Within HSE12+SOC, the ordered Mg<sub>0.4</sub>Zn<sub>0.6</sub>S<sub>0.8</sub>Te<sub>0.2</sub> (11-20) surface (R3m) (film 5.9 angstroms in thickness) is found to have an ionization energy of 6.30 eV.
A neutral La monovacancy (V<sub>La</sub>) in ordered LaNi<sub>2</sub>Ge<sub>0.5</sub>Si<sub>1.5</sub> (P-4m2) (30 atoms per supercell) was studied in DFT-LDA, where its density of states within about 0.4 eV of the Fermi level equals 0.628 states/eV per atom.
Within GGA-PBEsol, a neutral He interstitial defect (He<sub>i</sub>) in Y<sub>3</sub>Si<sub>2</sub> (P4/mbm) (30-atom simulation cell, Y-rich chemical potentials) is found to have a formation energy of 1.67 eV.
Within r2SCAN meta-GGA, a vanadium atom occupying a Ti lattice site in MoSi2-type PdTi<sub>2</sub> (10% V doping) is found to have a lattice constant a of 3.090 Å, a lattice constant c of 9.882 Å, a mean distance from the doped site to its 14 nearest neighbours of 2.906 Å and a change in volume per atom of -1.273 %.
A neutral Mg vacancy in Mg2PdGa8 (P4/mmm) (33-atom cell) was studied in HSE06 hybrid DFT, where its density of states within about 0.4 eV of the Fermi level equals 0.304 states/eV per atom.
the AuNiMn<sub>4</sub>N<sub>2</sub> (11-20) surface (P-6m2) (film 5.6 angstroms in thickness) was studied in GGA-PBEsol, where its mean distance to the nearest neighbour equals 2.022 Å, its distance between the film's outermost nuclei equals 4.294 Å and its shortest distance between two atoms equals 1.856 Å.
Cu<sub>2</sub>SiSe<sub>3</sub> (Imm2) was studied in DFT-LDA (remark: doubtful: it includes the strain energy of another functional's geometry), where its formation energy equals -0.27 eV per atom.
the ordered Ba<sub>0.5</sub>Sr<sub>0.5</sub>PtGa (11-20) surface (P-3m1) (film 10.9 angstroms in thickness) was studied in r2SCAN meta-GGA, where its mean distance to the nearest neighbour equals 2.750 Å, its distance between the film's outermost nuclei equals 9.114 Å and its shortest distance between two atoms equals 2.394 Å.
Within HSEsol, the CdBeSe<sub>2</sub> (110) surface (I-42d) (film 4.0 angstroms in thickness) is found to have a calculated smallest direct gap of 3.579 eV.
Within rVV10, the neutral Cu self-interstitial (Cu<sub>i</sub>) in CuI<sub>2</sub>O<sub>6</sub> (P2<sub>1</sub>/m) (36 atoms per supercell) is found to have a calculated widest gap near the Fermi level of 0.683 eV and a calculated gap between filled and empty levels of 0.000 eV.
Neutral antisite Zr on the Cu sublattice (Zr<sub>Cu</sub>) in CuRhZrSi<sub>2</sub> (I-4m2) (25 atoms per supercell) was studied in HISS, where its density of states within about 0.4 eV of the Fermi level equals 0.226 states/eV per atom.
Within Stillinger-Weber (force field), Zn<sub>2</sub>Cd<sub>4</sub>SeS<sub>3</sub>Te<sub>2</sub> (Cm) is found to have a volume of 26.2 Å³ per atom.
A neutral Zn monovacancy (V<sub>Zn</sub>) (site 1 of 2) in ordered Cd<sub>0.4</sub>Hg<sub>0.2</sub>Zn<sub>0.4</sub>S (Cm) (30 atoms per supercell) was studied in PBEsol+D3 (remark: doubtful: the moment doesn't fit the electron count, so bands are partly filled on this k-mesh), where its net spin moment of the cell equals 0.617 μB and its largest spin moment on one atom equals 0.114 μB.
ZrY<sub>5</sub>N<sub>6</sub> (C2/m) was studied in r2SCAN meta-GGA, where its lattice constant a equals 5.918 Å, its lattice constant b equals 10.25 Å, its lattice constant c equals 5.915 Å, its density equals 6.087 g/cm³, its mean distance to the nearest neighbour equals 2.360 Å and its β of the conventional cell equals 109.5 °.
Within GGA-PBEsol, the CoUP<sub>2</sub> (100) surface (P4/nmm) (film 3.7 angstroms in thickness) is found to have a calculated band gap of 0.00 eV.
Within HSE06 hybrid DFT, neutral antisite Mg on the Cu sublattice (Mg<sub>Cu</sub>) in Cu<sub>2</sub>RhMg<sub>3</sub> (P-3m1) (36 atoms per supercell) is found to have a density of states within about 0.4 eV of the Fermi level of 0.339 states/eV per atom.